DFT results

Si0.5Ge0.5(100)-(2×1), with one H on each dimer atom, etch step (*GeH)(*Si)2SiH + HCl(g) → (*GeH)(*Si)SiHCl + *SiH (HCl breaking the Si-Si back bond), at the Si that starts bonded to H at 1.49, Si at 2.35, Si at 2.36 and Ge at 2.46 Å, whose 2.36 Å bond breaks, 1.22 nm² cell by HSE06-D3(BJ)//r2SCAN+rVV10 (remark: r2SCAN+rVV10 missed its lab check on barriers; a lower path may exist; one random arrangement of the alloy) -> activation barrier (from the adsorbed state) 1.46 eV, transition-state energy (relative to the separated reactants) 1.23 eV, reverse barrier 1.52 eV, overall barrier (largest rise from any state to a later one) 1.46 eV
scission of surface-bound IrH(PF₃) into surface-bound IrH and PF₃ on Ir(111) by harmonic transition-state theory on optB88-vdW//rev-vdW-DF2 (remark: the same calculation in rev-vdW-DF2 missed its lab check on barriers; an earlier saddle may be higher) -> log10 of the forward rate constant in s⁻¹ (200 °C) 4.9, log10 of the forward rate constant in s⁻¹ (300 °C) 6.3, log10 of the forward rate constant in s⁻¹ (400 °C) 7.2, log10 of the backward rate constant in s⁻¹ (300 °C, per site at unit coverages) 6.5
carbon (space group Fd3̄m, cubic), substitutional Cu impurity, charge 0, spin 3/2, about Td symmetry, nucleus: Cu with 4 C at 1.79 Å, part of the defect and with the most spin by PBEsol on HSE06 geometries (remark: transition-metal guests' couplings missed their lab check; much of the isotropic part may be the PAW potential's error; the orbital term is left out, and may be large) -> isotropic ⁶³Cu hyperfine coupling a -72.8 MHz
tungstenite (tungsten disulphide) (space group P6₃/mmc, hexagonal), Cu interstitial defect, using elemental reference phases for the atomic chemical potentials by r2SCAN+rVV10 with HSE06 band edges (remark: a lower state may be missing; not checked against measurements) -> formation energy with Fermi level in mid gap 1.25 eV, most stable charge with Fermi level in mid gap 1 e
the aqueous equilibrium [VO(O2)(OH)(H2O)2] + H2O2 ⇌ [VO(HO2)(O2)(H2O)2] + H2O, ligand, in any protonation state: peroxide by PBE0-D3(BJ)/SMD//B3LYP-D4 with 12 explicit outer waters (remark: not checked against measurements, and ωB97M-V/SMD's mean absolute error on binding constants is 1.8 log units; a species may have a lower form) -> log10 of the equilibrium constant at 25 °C 5.6
m-HfO₂(001) surface hydroxylated with 7.6 bridge-bonded OH per nm², reaction O-H* + O-HfCl3* → (O)2HfCl2* + HCl (later ligand exchange; following O-H* + HfCl4 → O-HfCl3* + HCl; the grafted Hf is bonded to two O and one OH of the surface; one surface proton has also moved), 1.06 nm² surface cell by ωB97M-V//r2SCAN+rVV10 (remark: not checked against measurements) -> reaction energy (to the separated products, at the best site found) 1.72 eV
Pca2₁ HfO₂ with 6.25% Si on the cation sites, (001) film, biaxial strain ε = 0%, one quasi-random cation arrangement in a Hf₃₀Si₂O₆₄ cell by DFT-r2SCAN (remark: not checked against measurements) -> lattice constant a 5.298 Å, lattice constant b 4.997 Å, lattice constant c 5.033 Å
wurtzite gallium(III) nitride (space group P6₃mc, hexagonal), Ga vacancy defect adjacent to a H interstitial defect, μ_tot(q = 0) = 2 μB, μ_tot(q = -1) = 1 μB by r2SCAN + one-dimensional multiphonon theory with HSE06 coupling (remark: the spin is unsure; from an extrapolated curve; other routes probably dominate; such values missed their lab check badly, and real capture can be far faster) -> direct multiphonon capture cross-section at 300 K (electron capture at charge 0) 1.6e-24 cm², direct multiphonon capture cross-section at 300 K (hole capture at charge -1) 1.2e-15 cm²
densified a-SiO₂, one H2O molecule by transition-state theory on rev-vdW-DF2 on r2SCAN+rVV10 geometries (remark: not checked against measurements; the glass is a bond-switching model; may hold only below about 10^5 Pa; uncertain by an order of magnitude or more; a real film may be far more permeable; in some cells a lower path may be missing) -> log10 of the permeability in mol/(m s Pa) (dilute gas, 25 °C, median over 5 cells) -32.2
Si-doped InP (F-43m, 6.1×10²⁰ cm⁻³, 3.12% of In sites substituted), periodic doping, neutral charge state, lattice vectors held at pristine r2SCAN+rVV10 values, SOC off by TASK on r2SCAN geometries (remark: the same calculation in HSE06 missed its lab check) -> theoretical change in the band gap on doping (between the host-like band edges) -0.100 eV
amorphous InGaZnO4 (cooled at 3 K/ps), In atom (bonded to 6 O at 2.10 to 2.26 Å), defect-free, quenched sample 7 by HSE06 on r2SCAN geometries (remark: such values missed their lab check, which had only other elements; a learned potential made the glass) -> quadrupole coupling C_Q of ¹¹⁵In 198 MHz
the gas-phase dissociative electron attachment e⁻ + AlH2(NCO) → AlH2 + NCO⁻ by PBE0-D3(BJ)//ωB97X-D3(BJ) (remark: not checked against measurements) -> thermochemical threshold energy at 0 K 1.78 eV
amorphous Al2O3 with 7.2 OH per nm², full inhibitor layer of tris(dimethylamino)(methyl)silane (bound by SiMe(NMe2)3 + H* → SiC5H15N2* + C2H7N), 1.11 nm² cell, 1.8 molecules per nm² by ωB97M-V//r2SCAN+rVV10 (remark: r2SCAN+rVV10 missed its lab check on layers' densities and losses; one patch of a glass that a learned potential made; the full layer is bonded otherwise than a lone molecule; the slab has a lower form) -> mean reaction energy per molecule -1.48 eV, reaction energy of putting back the most weakly held molecule -1.46 eV
wurtzite AlN with Mg on 8.33% of the cation sites and Hf on 8.33% of the cation sites, (0001) film at -2% biaxial strain, one quasi-random Al40Mg4Hf4N48 cell by DFT (LDA) (remark: not checked against measurements) -> longitudinal sound speed along c at open circuit 9.40 km/s
hcp Ru(0001) / P63/mmc Al3Ir(11-20) junction, written bottom/top, 17:2 surface unit cells matched, mismatch strain up to 2.5%, each crystal twisted by 9° from the previous one (close-packed rows) by r2SCAN + Landauer transport (remark: this method missed its lab check on sharp joins of pure metals; an idealized interface; sensitive to the cell, as the crystal has few channels) -> specific resistance 6.31 fΩ m², mean electron reflection probability (incident from the lower Ru) 93.5 %, mean electron reflection probability (incident from the upper Al3Ir) 44.3 %, Landauer conductance per area 0.1090 ×10¹⁵ S/m²
gaseous GaH2(NEtMe), name: (ethylmethylamido)dihydridogallium by ωB97M-V//ωB97X-D3(BJ) (remark: not checked against measurements) -> adiabatic ionization energy 7.77 eV
the reaction SiClI* → SiI* + Cl* on Si-terminated tetragonal MoSi2(112) by optB88-vdW//rev-vdW-DF2 (remark: not checked against measurements; the surface itself rearranges) -> reaction energy (each species adsorbed separately) -0.23 eV
Ti-site-substituted CaTiO₃ in the perovskite structure (2 Hf per 8 f.u.), single stress-free SQS, space group P21, pseudocubic axes a ≤ b ≤ c, single-domain response at 0 K and constant strain by DFT-PBEsol (remark: the same calculation in r2SCAN+rVV10 missed its lab check; r2SCAN+rVV10 overestimates undoped CaTiO3's permittivity) -> permittivity between fields of ±1 MV/cm (along a) 130, polarization induced by 1 MV/cm (along a) 11.39 μC/cm², energy density stored at 1 MV/cm (along a) 3.30 J/cm³
BF₂ on the (111) surface of molybdenum by rev-vdW-DF2 (remark: this method missed its lab check) -> formation energy (against HF(g), BH3(g) and H2(g)) -3.66 eV
freestanding (112̄0)-oriented α-Ga₂O₃ (corundum structure, R3̄c) film 6 cation layers thick, indexing cell 5.0 Å × 5.0 Å × 13.4 Å, H₂O uptake of 2 per 39 Å² per side by r2SCAN+rVV10 (remark: not checked against measurements; sensitive to the arrangement of H) -> magnitude of the difference between its faces' vacuum levels 0.00 eV, change in ionisation energy from the bare film (from the bulk band edge, mean of both faces) -1.77 eV
Zr adatom on Al-terminated D023 Al3Zr(110), ideal surface with the energetically preferred termination by PBEsol + transition-state theory with r2SCAN vibrations (remark: the same calculation in r2SCAN missed its lab check on pure metals' adatoms; its lowest form is Zr on Al's site plus Al adatom) -> log10 of the defect's own diffusion coefficient in cm²/s at 300 °C (along [-110]) -11.9, log10 of the surface mass-transport diffusivity δD in cm³/s at 100 °C (along [-110], stoichiometric crystal) -45.8, log10 of the surface mass-transport diffusivity δD in cm³/s at 300 °C (along [-110], stoichiometric crystal) -33.2, log10 of the surface mass-transport diffusivity δD in cm³/s at 400 °C (along [-110], stoichiometric crystal) -29.7
(001)-oriented SrRuO₃/P4mm-KNbO₃/SrRuO₃ heterostructure with SrO-terminated electrodes under short-circuit boundary conditions, thickness 17 cation planes, terminated by NbO₂, SrRuO₃ in the cubic perovskite structure strained to match the ferroelectric, abrupt junctions, single-domain state by r2SCAN+rVV10 (remark: not checked against measurements; carriers spilled into the film in r2SCAN+rVV10, so barriers and fields reflect a pinned band edge, not the interface) -> out-of-plane zero-field polarization of the structure in the film's middle 26.9 μC/cm², electric displacement field in the film's middle 26.0 μC/cm²
a-InGaZnO (In:Ga:Zn = 2:1:1), Zn atom (neighbours O at 1.92, 1.96, 1.99 and 2.20 Å; H at 1.69 Å; nearest metal Zn at 2.73 Å; 1.69 Å from the defect) at interstitial H (charge -1; as H on metal; nearest metals Zn at 1.7 Å, In at 1.9 Å, In at 2.6 Å, Zn at 2.7 Å and In at 3.0 Å) by LAK ΔSCF on r2SCAN geometries (remark: not checked against measurements; a learned potential made the glass; usually not the lowest form at this charge; without the cell's charged background, about 0.2 eV higher per unit of positive charge) -> core-level Zn 2p binding-energy shift (relative to its element's mean in the defect-free film) -0.24 eV
gas-phase DEA reaction CF₃CH₂I + e⁻ → CF₃CHI⁻ + H, parent molecule: 1,1,1-trifluoro-2-iodoethane by r2SCAN-D4//ωB97X-D3(BJ) (remark: not checked against measurements) -> thermochemical threshold energy at 0 K 2.15 eV